Relaxed structures from a DFT study of F substituting for Cu at the Σ5 (310)[001] symmetric tilt grain boundary in fcc Cu; one F atom per 0.20 nm² of boundary, pulled along its normal at 0 K with the lateral lattice held, 40-site bicrystal 3.6 Å across at its narrowest with boundaries 12 Å apart

They can include metastable forms, forms that only their symmetry keeps from distorting, and reference structures, such as a clean host or a free molecule. Many lattices were held, and may come from another functional. Learned potentials proposed many of the starting structures, and made any amorphous part.

A periodic cell (38 Cu and 2 F atoms), relaxed in r2SCAN with the lattice held, which leaves a tensile stress of 1.3 GPa along z:
40
Lattice="3.5824 0 0 0 5.6643 0 0 0 23.312" pbc="T T T"
Cu 2.647 5.132 0.377
Cu 0.893 3.359 1.05
Cu 2.669 1.667 1.566
Cu 0.877 5.633 2.137
Cu 2.661 3.955 2.679
Cu 0.878 2.253 3.266
Cu 2.672 0.555 3.847
Cu 0.875 4.525 4.412
Cu 2.671 2.834 4.975
Cu 0.875 1.143 5.538
Cu 2.672 5.113 6.103
Cu 0.878 3.415 6.684
Cu 2.66 1.713 7.272
Cu 0.876 0.035 7.812
Cu 2.668 4.001 8.384
Cu 0.892 2.309 8.901
Cu 2.646 0.535 9.572
Cu 0.891 4.564 10.012
F 3.575 2.041 10.802
Cu 2.684 4.562 11.594
Cu 0.929 0.534 12.034
Cu 2.682 2.307 12.705
Cu 0.907 3.999 13.221
Cu 2.699 0.033 13.793
Cu 0.915 1.711 14.335
Cu 2.698 3.413 14.922
Cu 0.904 5.111 15.502
Cu 2.701 1.141 16.068
Cu 0.905 2.832 16.631
Cu 2.701 4.523 17.193
Cu 0.904 0.553 17.759
Cu 2.698 2.251 18.34
Cu 0.916 3.953 18.928
Cu 2.7 5.631 19.468
Cu 0.908 1.665 20.04
Cu 2.684 3.357 20.557
Cu 0.93 5.131 21.229
Cu 2.685 1.102 21.668
F 3.582 3.623 22.459
Cu 0.892 1.104 23.25

A periodic cell (38 Cu and 2 F atoms), relaxed in r2SCAN with the lattice held, which leaves a tensile stress of 6.1 GPa along z:
40
Lattice="3.5824 0 0 0 5.6643 0 0 0 24.0113" pbc="T T T"
Cu 2.653 5.079 0.423
Cu 0.872 3.309 1.101
Cu 2.659 1.617 1.632
Cu 0.871 5.596 2.207
Cu 2.651 3.919 2.767
Cu 0.869 2.226 3.371
Cu 2.664 0.534 3.967
Cu 0.867 4.515 4.547
Cu 2.662 2.833 5.124
Cu 0.868 1.15 5.703
Cu 2.665 5.13 6.283
Cu 0.87 3.438 6.879
Cu 2.652 1.746 7.482
Cu 0.872 0.069 8.041
Cu 2.661 4.047 8.618
Cu 0.874 2.355 9.15
Cu 2.654 0.583 9.827
Cu 0.892 4.62 10.304
F 3.581 2.053 11.127
Cu 2.686 4.617 11.948
Cu 0.924 0.582 12.427
Cu 2.704 2.353 13.107
Cu 0.917 4.044 13.636
Cu 2.705 0.066 14.212
Cu 0.926 1.743 14.773
Cu 2.708 3.435 15.376
Cu 0.912 5.127 15.972
Cu 2.709 1.146 16.552
Cu 0.915 2.829 17.129
Cu 2.709 4.511 17.708
Cu 0.912 0.531 18.287
Cu 2.707 2.224 18.884
Cu 0.925 3.916 19.487
Cu 2.704 5.592 20.047
Cu 0.916 1.614 20.622
Cu 2.703 3.306 21.155
Cu 0.923 5.078 21.833
Cu 2.685 1.041 22.31
F 3.577 3.608 23.132
Cu 0.89 1.044 23.954

A periodic cell (38 Cu and 2 F atoms), relaxed in r2SCAN with the lattice held, which leaves a tensile stress of 10.0 GPa along z:
40
Lattice="3.5824 0 0 0 5.6643 0 0 0 24.7107" pbc="T T T"
Cu 2.667 5.058 0.472
Cu 0.866 3.289 1.163
Cu 2.659 1.597 1.7
Cu 0.875 5.585 2.278
Cu 2.652 3.905 2.861
Cu 0.868 2.219 3.478
Cu 2.664 0.53 4.086
Cu 0.867 4.516 4.677
Cu 2.661 2.838 5.27
Cu 0.867 1.159 5.863
Cu 2.664 5.144 6.455
Cu 0.868 3.456 7.063
Cu 2.651 1.769 7.68
Cu 0.875 0.09 8.264
Cu 2.659 4.078 8.842
Cu 0.866 2.386 9.378
Cu 2.666 0.617 10.068
Cu 0.896 4.652 10.591
F 3.578 2.024 11.452
Cu 2.686 4.649 12.306
Cu 0.916 0.614 12.827
Cu 2.717 2.384 13.519
Cu 0.924 4.076 14.056
Cu 2.708 0.088 14.633
Cu 0.931 1.767 15.217
Cu 2.715 3.454 15.834
Cu 0.918 5.142 16.442
Cu 2.715 1.156 17.034
Cu 0.921 2.835 17.626
Cu 2.715 4.514 18.219
Cu 0.918 0.528 18.811
Cu 2.714 2.216 19.419
Cu 0.931 3.904 20.036
Cu 2.707 5.582 20.621
Cu 0.923 1.594 21.197
Cu 2.717 3.287 21.734
Cu 0.916 5.056 22.426
Cu 2.686 1.022 22.948
F 0.001 3.648 23.803
Cu 0.897 1.023 24.662

A periodic cell (38 Cu and 2 F atoms), relaxed in r2SCAN with the lattice held, which leaves a tensile stress of 11.8 GPa along z:
40
Lattice="3.5824 0 0 0 5.6643 0 0 0 25.41" pbc="T T T"
Cu 2.731 4.963 0.542
Cu 0.934 3.239 1.319
Cu 2.723 1.553 1.763
Cu 0.941 5.562 2.349
Cu 2.724 3.882 2.984
Cu 0.934 2.185 3.618
Cu 2.729 0.521 4.203
Cu 0.935 4.524 4.799
Cu 2.727 2.846 5.412
Cu 0.936 1.168 6.024
Cu 2.73 5.17 6.62
Cu 0.935 3.506 7.204
Cu 2.726 1.808 7.839
Cu 0.943 0.129 8.477
Cu 2.725 4.138 9.062
Cu 0.937 2.453 9.503
Cu 2.734 0.73 10.28
Cu 0.935 4.708 10.851
F 3.316 1.873 12.012
Cu 2.671 4.571 12.672
Cu 0.875 0.539 13.263
Cu 2.672 2.348 13.979
Cu 0.894 4.041 14.513
Cu 2.669 0.044 15.08
Cu 0.893 1.732 15.691
Cu 2.68 3.424 16.309
Cu 0.881 5.123 16.926
Cu 2.678 1.143 17.529
Cu 0.886 2.828 18.127
Cu 2.678 4.514 18.725
Cu 0.881 0.533 19.327
Cu 2.681 2.233 19.944
Cu 0.895 3.925 20.563
Cu 2.67 5.613 21.172
Cu 0.896 1.617 21.74
Cu 2.674 3.31 22.274
Cu 0.877 5.119 22.991
Cu 2.672 1.086 23.577
F 3.332 3.79 24.246
Cu 0.932 0.979 25.388

A periodic cell (38 Cu and 2 F atoms), relaxed in r2SCAN with the lattice held, which leaves a tensile stress of 13.1 GPa along z:
40
Lattice="3.5824 0 0 0 5.6643 0 0 0 26.1094" pbc="T T T"
Cu 1.001 0.978 0.042
Cu 2.812 4.903 0.636
Cu 1.015 3.199 1.452
Cu 2.802 1.517 1.866
Cu 1.02 5.536 2.444
Cu 2.807 3.858 3.114
Cu 1.015 2.154 3.762
Cu 2.809 0.496 4.341
Cu 1.017 4.505 4.94
Cu 2.807 2.827 5.565
Cu 1.016 1.148 6.191
Cu 2.808 5.156 6.79
Cu 1.014 3.499 7.369
Cu 2.806 1.795 8.017
Cu 1.019 0.117 8.687
Cu 2.8 4.137 9.266
Cu 1.014 2.454 9.679
Cu 2.81 0.751 10.496
Cu 0.998 4.679 11.089
F 3.217 1.683 12.41
Cu 2.615 4.531 13.096
Cu 0.816 0.52 13.725
Cu 2.615 2.328 14.413
Cu 0.838 4.02 14.96
Cu 2.606 0.029 15.535
Cu 0.83 1.725 16.154
Cu 2.622 3.422 16.781
Cu 0.819 5.128 17.405
Cu 2.616 1.152 18.014
Cu 0.827 2.844 18.62
Cu 2.616 4.536 19.227
Cu 0.819 0.561 19.836
Cu 2.622 2.266 20.459
Cu 0.831 3.963 21.086
Cu 2.607 5.659 21.707
Cu 0.838 1.666 22.28
Cu 2.616 3.359 22.825
Cu 0.815 5.168 23.522
Cu 2.614 1.155 24.143
F 3.224 3.984 24.829

A periodic cell (38 Cu and 2 F atoms), relaxed in PBEsol with the lattice held, which leaves a tensile stress of 1.5 GPa along z:
40
Lattice="3.5692 0 0 0 5.6434 0 0 0 23.2259" pbc="T T T"
Cu 2.646 5.102 0.357
Cu 0.903 3.347 1.035
Cu 2.67 1.659 1.548
Cu 0.885 5.608 2.119
Cu 2.664 3.936 2.659
Cu 0.887 2.239 3.245
Cu 2.674 0.548 3.822
Cu 0.884 4.504 4.386
Cu 2.673 2.819 4.948
Cu 0.884 1.134 5.511
Cu 2.674 5.089 6.074
Cu 0.887 3.399 6.651
Cu 2.664 1.701 7.236
Cu 0.884 0.029 7.779
Cu 2.669 3.979 8.349
Cu 0.902 2.291 8.861
Cu 2.646 0.534 9.541
Cu 0.893 4.541 9.967
F 3.567 2.063 10.754
Cu 2.678 4.542 11.544
Cu 0.925 0.534 11.97
Cu 2.668 2.29 12.648
Cu 0.901 3.978 13.161
Cu 2.687 0.028 13.732
Cu 0.907 1.701 14.272
Cu 2.684 3.397 14.858
Cu 0.898 5.088 15.435
Cu 2.688 1.133 15.999
Cu 0.898 2.818 16.561
Cu 2.688 4.504 17.123
Cu 0.898 0.548 17.687
Cu 2.685 2.239 18.264
Cu 0.908 3.936 18.849
Cu 2.687 5.608 19.391
Cu 0.902 1.658 19.962
Cu 2.669 3.347 20.474
Cu 0.925 5.103 21.154
Cu 2.678 1.096 21.579
F 0 3.574 22.368
Cu 0.894 1.095 23.157

A periodic cell (38 Cu and 2 F atoms), relaxed in PBEsol with the lattice held, which leaves a tensile stress of 6.5 GPa along z:
40
Lattice="3.5692 0 0 0 5.6434 0 0 0 23.9227" pbc="T T T"
Cu 2.641 5.059 0.401
Cu 0.87 3.303 1.089
Cu 2.649 1.615 1.615
Cu 0.867 5.578 2.188
Cu 2.641 3.906 2.751
Cu 0.865 2.219 3.352
Cu 2.653 0.533 3.943
Cu 0.863 4.498 4.52
Cu 2.651 2.82 5.098
Cu 0.863 1.143 5.676
Cu 2.653 5.107 6.253
Cu 0.865 3.422 6.844
Cu 2.641 1.734 7.446
Cu 0.866 0.062 8.007
Cu 2.649 4.025 8.581
Cu 0.869 2.338 9.107
Cu 2.64 0.581 9.794
Cu 0.883 4.596 10.259
F 3.559 2.067 11.079
Cu 2.671 4.595 11.898
Cu 0.914 0.581 12.363
Cu 2.685 2.336 13.051
Cu 0.905 4.024 13.577
Cu 2.688 0.061 14.151
Cu 0.914 1.733 14.712
Cu 2.69 3.421 15.313
Cu 0.901 5.107 15.904
Cu 2.692 1.142 16.482
Cu 0.904 2.82 17.06
Cu 2.692 4.498 17.637
Cu 0.901 0.533 18.215
Cu 2.69 2.219 18.806
Cu 0.914 3.907 19.408
Cu 2.688 5.579 19.968
Cu 0.906 1.616 20.543
Cu 2.686 3.303 21.068
Cu 0.915 5.06 21.756
Cu 2.671 1.044 22.22
F 3.566 3.573 23.04
Cu 0.883 1.045 23.859

A periodic cell (38 Cu and 2 F atoms), relaxed in PBEsol with the lattice held, which leaves a tensile stress of 10.4 GPa along z:
40
Lattice="3.5692 0 0 0 5.6434 0 0 0 24.6194" pbc="T T T"
Cu 2.649 5.025 0.46
Cu 0.857 3.271 1.156
Cu 2.644 1.584 1.687
Cu 0.866 5.556 2.264
Cu 2.636 3.882 2.849
Cu 0.859 2.199 3.464
Cu 2.649 0.517 4.066
Cu 0.858 4.488 4.656
Cu 2.645 2.813 5.248
Cu 0.858 1.139 5.84
Cu 2.649 5.109 6.43
Cu 0.859 3.428 7.033
Cu 2.636 1.745 7.647
Cu 0.866 0.071 8.232
Cu 2.644 4.044 8.809
Cu 0.857 2.357 9.341
Cu 2.65 0.602 10.037
Cu 0.884 4.616 10.55
F 0.002 2.022 11.397
Cu 2.669 4.622 12.258
Cu 0.903 0.609 12.769
Cu 2.695 2.363 13.465
Cu 0.909 4.05 13.996
Cu 2.687 0.078 14.574
Cu 0.916 1.752 15.158
Cu 2.693 3.434 15.773
Cu 0.904 5.116 16.376
Cu 2.694 1.145 16.966
Cu 0.907 2.819 17.557
Cu 2.694 4.494 18.15
Cu 0.904 0.523 18.74
Cu 2.693 2.205 19.342
Cu 0.916 3.887 19.957
Cu 2.687 5.561 20.542
Cu 0.909 1.588 21.119
Cu 2.695 3.276 21.65
Cu 0.903 5.03 22.345
Cu 2.669 1.016 22.859
F 3.557 3.612 23.708
Cu 0.884 1.012 24.567

A periodic cell (38 Cu and 2 F atoms), relaxed in PBEsol with the lattice held, which leaves a tensile stress of 12.3 GPa along z:
40
Lattice="3.5692 0 0 0 5.6434 0 0 0 25.3162" pbc="T T T"
Cu 2.681 5.073 0.545
Cu 0.891 3.287 1.248
Cu 2.665 1.599 1.782
Cu 0.896 5.577 2.353
Cu 2.666 3.895 2.961
Cu 0.886 2.208 3.577
Cu 2.679 0.517 4.19
Cu 0.889 4.482 4.791
Cu 2.675 2.802 5.388
Cu 0.89 1.122 5.987
Cu 2.68 5.087 6.587
Cu 0.888 3.397 7.2
Cu 2.669 1.71 7.815
Cu 0.899 0.027 8.426
Cu 2.669 4.007 8.996
Cu 0.896 2.319 9.526
Cu 2.687 0.531 10.236
Cu 0.898 4.543 10.824
F 0.239 1.859 11.499
Cu 2.636 4.664 12.636
Cu 0.845 0.699 13.204
Cu 2.635 2.414 13.969
Cu 0.852 4.095 14.417
Cu 2.628 0.105 15.005
Cu 0.852 1.78 15.638
Cu 2.636 3.472 16.268
Cu 0.848 5.134 16.851
Cu 2.635 1.15 17.448
Cu 0.851 2.824 18.057
Cu 2.636 4.498 18.666
Cu 0.849 0.514 19.262
Cu 2.637 2.177 19.848
Cu 0.854 3.867 20.477
Cu 2.631 5.542 21.107
Cu 0.855 1.553 21.693
Cu 2.639 3.234 22.149
Cu 0.848 4.953 22.912
Cu 2.638 0.98 23.473
F 0.21 3.752 24.585
Cu 0.894 1.06 25.276

A periodic cell (38 Cu and 2 F atoms), relaxed in PBEsol with the lattice held, which leaves a tensile stress of 13.6 GPa along z:
40
Lattice="3.5692 0 0 0 5.6434 0 0 0 26.013" pbc="T T T"
Cu 0.938 1.126 0.023
Cu 2.733 5.122 0.66
Cu 0.94 3.329 1.345
Cu 2.712 1.643 1.886
Cu 0.949 5.618 2.462
Cu 2.718 3.928 3.083
Cu 0.933 2.236 3.705
Cu 2.728 0.539 4.325
Cu 0.938 4.499 4.934
Cu 2.721 2.813 5.539
Cu 0.938 1.127 6.144
Cu 2.728 5.087 6.752
Cu 0.933 3.389 7.372
Cu 2.718 1.698 7.994
Cu 0.949 0.008 8.616
Cu 2.712 3.983 9.191
Cu 0.94 2.297 9.733
Cu 2.734 0.504 10.418
Cu 0.939 4.5 11.054
F 0.344 1.662 11.733
Cu 2.592 4.646 13.033
Cu 0.789 0.725 13.634
Cu 2.581 2.424 14.438
Cu 0.799 4.103 14.856
Cu 2.576 0.103 15.439
Cu 0.796 1.777 16.104
Cu 2.581 3.474 16.745
Cu 0.795 5.131 17.325
Cu 2.58 1.141 17.926
Cu 0.796 2.815 18.547
Cu 2.58 4.489 19.168
Cu 0.794 0.499 19.769
Cu 2.582 2.155 20.349
Cu 0.797 3.852 20.99
Cu 2.576 5.527 21.654
Cu 0.8 1.527 22.238
Cu 2.581 3.206 22.657
Cu 0.79 4.905 23.46
Cu 2.593 0.984 24.061
F 0.341 3.96 25.357

A periodic cell (38 Cu and 2 F atoms), relaxed in RPBE with the lattice held, which leaves a tensile stress of 0.6 GPa along z:
40
Lattice="3.6793 0 0 0 5.8176 0 0 0 23.9425" pbc="T T T"
Cu 2.726 5.272 0.397
Cu 0.918 3.445 1.089
Cu 2.743 1.707 1.61
Cu 0.905 5.78 2.197
Cu 2.736 4.056 2.752
Cu 0.905 2.307 3.353
Cu 2.748 0.563 3.948
Cu 0.902 4.641 4.528
Cu 2.747 2.904 5.104
Cu 0.902 1.167 5.681
Cu 2.748 5.244 6.26
Cu 0.905 3.501 6.855
Cu 2.735 1.751 7.456
Cu 0.905 0.027 8.012
Cu 2.743 4.101 8.599
Cu 0.917 2.362 9.119
Cu 2.725 0.535 9.812
Cu 0.917 4.689 10.273
F 3.677 2.093 11.09
Cu 2.757 4.69 11.908
Cu 0.948 0.536 12.368
Cu 2.755 2.362 13.06
Cu 0.93 4.101 13.581
Cu 2.768 0.027 14.168
Cu 0.937 1.751 14.723
Cu 2.768 3.501 15.324
Cu 0.925 5.244 15.92
Cu 2.771 1.167 16.499
Cu 0.927 2.903 17.075
Cu 2.771 4.641 17.652
Cu 0.925 0.563 18.231
Cu 2.768 2.306 18.827
Cu 0.938 4.056 19.428
Cu 2.769 5.78 19.984
Cu 0.931 1.707 20.57
Cu 2.756 3.445 21.091
Cu 0.948 5.272 21.783
Cu 2.756 1.118 22.244
F 3.676 3.714 23.061
Cu 0.917 1.117 23.879

A periodic cell (38 Cu and 2 F atoms), relaxed in RPBE with the lattice held, which leaves a tensile stress of 4.3 GPa along z:
40
Lattice="3.6793 0 0 0 5.8176 0 0 0 24.6608" pbc="T T T"
Cu 2.73 5.229 0.445
Cu 0.895 3.404 1.149
Cu 2.732 1.665 1.681
Cu 0.897 5.752 2.269
Cu 2.723 4.028 2.847
Cu 0.893 2.288 3.464
Cu 2.737 0.55 4.073
Cu 0.891 4.636 4.666
Cu 2.734 2.906 5.258
Cu 0.891 1.176 5.85
Cu 2.737 5.262 6.443
Cu 0.892 3.524 7.052
Cu 2.723 1.784 7.669
Cu 0.897 0.059 8.246
Cu 2.731 4.146 8.835
Cu 0.895 2.408 9.367
Cu 2.729 0.583 10.071
Cu 0.914 4.742 10.572
F 3.671 2.092 11.422
Cu 2.754 4.741 12.273
Cu 0.939 0.583 12.774
Cu 2.773 2.407 13.479
Cu 0.937 4.146 14.01
Cu 2.772 0.059 14.598
Cu 0.945 1.783 15.176
Cu 2.776 3.523 15.793
Cu 0.932 5.261 16.403
Cu 2.778 1.175 16.995
Cu 0.935 2.905 17.587
Cu 2.778 4.635 18.179
Cu 0.932 0.549 18.772
Cu 2.777 2.287 19.382
Cu 0.946 4.027 19.999
Cu 2.772 5.751 20.576
Cu 0.938 1.664 21.165
Cu 2.774 3.403 21.697
Cu 0.94 5.228 22.4
Cu 2.754 1.069 22.902
F 3.674 3.723 23.754
Cu 0.915 1.07 24.604

A periodic cell (38 Cu and 2 F atoms), relaxed in RPBE with the lattice held, which leaves a tensile stress of 7.2 GPa along z:
40
Lattice="3.6793 0 0 0 5.8176 0 0 0 25.3791" pbc="T T T"
Cu 2.752 5.197 0.502
Cu 0.899 3.377 1.225
Cu 2.74 1.638 1.751
Cu 0.911 5.737 2.341
Cu 2.735 4.01 2.947
Cu 0.902 2.274 3.578
Cu 2.747 0.541 4.195
Cu 0.902 4.633 4.8
Cu 2.743 2.906 5.407
Cu 0.902 1.179 6.014
Cu 2.747 5.272 6.619
Cu 0.902 3.539 7.235
Cu 2.735 1.802 7.867
Cu 0.911 0.075 8.473
Cu 2.741 4.174 9.063
Cu 0.9 2.436 9.587
Cu 2.752 0.617 10.312
Cu 0.926 4.765 10.86
F 3.66 2.028 11.773
Cu 2.752 4.757 12.64
Cu 0.926 0.606 13.192
Cu 2.779 2.429 13.912
Cu 0.939 4.167 14.442
Cu 2.767 0.069 15.031
Cu 0.944 1.796 15.636
Cu 2.776 3.532 16.266
Cu 0.931 5.266 16.885
Cu 2.777 1.174 17.489
Cu 0.935 2.901 18.096
Cu 2.776 4.628 18.702
Cu 0.931 0.537 19.307
Cu 2.776 2.27 19.925
Cu 0.943 4.007 20.556
Cu 2.767 5.734 21.161
Cu 0.938 1.636 21.751
Cu 2.778 3.374 22.278
Cu 0.926 5.195 23.001
Cu 2.752 1.046 23.55
F 3.678 3.78 24.441
Cu 0.926 1.048 25.331

A periodic cell (38 Cu and 2 F atoms), relaxed in RPBE with the lattice held, which leaves a tensile stress of 7.4 GPa along z:
40
Lattice="3.6793 0 0 0 5.8176 0 0 0 26.0973" pbc="T T T"
Cu 2.755 5.768 0.711
Cu 0.916 3.965 1.329
Cu 2.756 2.218 1.924
Cu 0.916 0.499 2.462
Cu 2.756 4.572 3.096
Cu 0.916 2.844 3.71
Cu 2.756 1.109 4.34
Cu 0.916 5.205 4.938
Cu 2.756 3.472 5.561
Cu 0.916 1.743 6.163
Cu 2.756 0.021 6.779
Cu 0.917 4.119 7.365
Cu 2.756 2.36 8.006
Cu 0.916 0.622 8.669
Cu 2.756 4.736 9.264
Cu 0.916 3.007 9.684
Cu 2.756 1.234 10.446
Cu 0.916 5.245 11.119
F 2.757 2.313 12.274
Cu 2.756 4.342 12.944
Cu 0.916 0.045 13.76
Cu 2.755 1.847 14.378
Cu 0.915 3.595 14.972
Cu 2.755 5.313 15.511
Cu 0.916 1.241 16.145
Cu 2.755 2.968 16.759
Cu 0.916 4.704 17.389
Cu 2.756 0.608 17.987
Cu 0.916 2.341 18.61
Cu 2.756 4.07 19.212
Cu 0.916 5.792 19.828
Cu 2.756 1.695 20.414
Cu 0.916 3.454 21.055
Cu 2.756 5.192 21.719
Cu 0.916 1.077 22.314
Cu 2.756 2.806 22.733
Cu 0.916 4.579 23.494
Cu 2.756 0.568 24.168
F 0.911 3.5 25.323
Cu 0.916 1.471 25.993

A periodic cell (38 Cu and 2 F atoms), relaxed in RPBE with the lattice held, which leaves a tensile stress of 8.3 GPa along z:
40
Lattice="3.6793 0 0 0 5.8176 0 0 0 26.8156" pbc="T T T"
Cu 0.913 1.667 0.082
Cu 2.753 0.09 0.824
Cu 0.913 4.112 1.414
Cu 2.753 2.368 2.04
Cu 0.913 0.638 2.575
Cu 2.752 4.71 3.219
Cu 0.913 2.98 3.84
Cu 2.752 1.247 4.478
Cu 0.913 5.345 5.07
Cu 2.752 3.609 5.705
Cu 0.913 1.878 6.319
Cu 2.752 0.157 6.94
Cu 0.913 4.259 7.521
Cu 2.752 2.491 8.174
Cu 0.913 0.755 8.866
Cu 2.752 4.877 9.449
Cu 0.912 3.146 9.853
Cu 2.753 1.389 10.655
Cu 0.912 5.325 11.326
F 2.748 2.268 12.593
Cu 2.755 4.152 13.488
Cu 0.915 5.729 14.232
Cu 2.754 1.706 14.821
Cu 0.915 3.451 15.448
Cu 2.754 5.181 15.981
Cu 0.914 1.109 16.625
Cu 2.754 2.838 17.247
Cu 0.914 4.572 17.885
Cu 2.754 0.473 18.478
Cu 0.914 2.209 19.112
Cu 2.754 3.941 19.726
Cu 0.914 5.661 20.349
Cu 2.754 1.56 20.927
Cu 0.914 3.326 21.581
Cu 2.753 5.062 22.274
Cu 0.914 0.941 22.856
Cu 2.753 2.671 23.26
Cu 0.914 4.428 24.063
Cu 2.753 0.493 24.732
F 0.917 3.55 26
